Simulation summary

Crystal  Symmetry  Case  observed  Functional  Remark  Result
HgPbTe<sub>2</sub>  #123  -  -  PBE+D3(BJ)  doubtful: it includes the strain energy of another functional's geometry  enthalpy of formation -0.2 eV atom⁻¹
Cr<sub>3</sub>SnO<sub>8</sub>  #12  +2.25% biaxial strain in the (001) plane  -  DFT-LDA  -  net spin moment 0.5 μB per atom
B<sub>5</sub>AlSb<sub>6</sub>  #156  -  -  DFT (PBE)  -  volume per atom 20 Å3/atom
PrCrRe<sub>3</sub>Si<sub>2</sub>  #58  -  -  DFT (PBE)  -  volume per atom 17 Å3/atom
Rb<sub>4</sub>CoAuC<sub>4</sub>  #164  -  -  DFT (PBEsol)  doubtful: it includes the strain energy of another functional's geometry  enthalpy of formation 0.3 eV atom⁻¹
CdZnTe<sub>2</sub>  #156  -  -  PBE0  -  calculated lowest direct bandgap 2.348 eV
AlB2-type titanium diboride  -  -  C44 = 260 GPa (single crystal, dynamic resonance), Poisson's ratio = 0.11 (AlB2 type), longitudinal speed of sound = 11285 m/s, or 11.285 km/s (ceramic), transverse speed of sound = 7.32 km/s (ceramic, density 4.48 g/cm3), Debye temperature = 820 K (calorimetric, low temperature, acoustic modes only convention, low-temperature heat capacity)  PET-OMAD-S (machine-learned potential)  -  elastic tensor component C<sub>44</sub> 238.8 GPa; Poisson's ratio ν<sub>H</sub> in the Hill approximation 0.118; longitudinal wave speed c<sub>L</sub> in a polycrystal 11.17 km/s; polycrystalline transverse sound velocity 7.353 km/s; Debye temperature (elastic) 1180 K
La<sub>3</sub>Ni<sub>5</sub>P  #74  -  -  DFT (PBE)  -  volume per atom 18 Å3/atom